{"compound": "BaCr2La2O9Ti", "space_group": "Cmmm", "method": "r²SCAN+U", "calculated band gap Eg [eV]": 2.3}
{"compound": "Ga5Sc3", "space_group": "Cmcm", "method": "r²SCAN", "imaginary dielectric function ε2 (interband only) at 3 eV": 13, "imaginary dielectric function ε2 (interband only) at 5 eV": 12}
{"compound": "SrSi", "space_group": "Cmcm", "method": "r²SCAN", "real part of the relative permittivity at 633 nm": 10, "ε2 at 633 nm": 8.2}
{"compound": "Ni4P4Sc3", "space_group": "Immm", "method": "r²SCAN", "average Bader charge of Sc [e]": 1.59, "average Bader charge of Ni [e]": -0.10, "average Bader charge of P [e]": -1.09}
{"compound": "Sc3Ru3Ge2As", "space_group": "P-62m", "method": "r²SCAN", "Vzz at the Sc nucleus [×10²¹ V/m²]": -0.74, "Sc quadrupolar asymmetry parameter ηQ": 0.69, "magnitude of e²qQ/h at the Sc site [MHz]": 3.92, "highest NQR transition frequency for Sc [MHz]": 0.797, "Vzz at the Ru nucleus [×10²¹ V/m²]": 8.23, "Ru quadrupolar asymmetry parameter ηQ": 0.57}
{"compound": "BeHg2Te3", "space_group": "Cmc2_1", "method": "GW (G0W0 from r²SCAN)", "calculated smallest direct band-gap energy Eg,dir [eV]": 1.35, "quasiparticle residue at the top of the valence band": 0.76, "Z_CBM": 0.78, "calculated Eg^SOC [eV]": 1.10, "calculated lowest direct bandgap including spin-orbit interaction [eV]": 1.10}
{"compound": "Fe5Ni2Pt", "space_group": "I4/mmm", "method": "r²SCAN", "real part of the relative permittivity at 633 nm": -6.1, "ε2 at 633 nm": 25}
{"compound": "Ag3O8PdSc3", "space_group": "C2/m", "method": "r²SCAN", "shear modulus G [GPa]": 30.4, "Young's modulus [GPa]": 83.2, "Poisson's ratio ν": 0.37, "density ρ [g cm⁻³]": 5.40, "bulk modulus (K) [GPa]": 91.7, "universal anisotropy index A^U": 13}